{"compound": "D019 Mg0.75Cd0.25", "method": "r²SCAN", "net magnetic moment μ [μB/atom]": 0.0}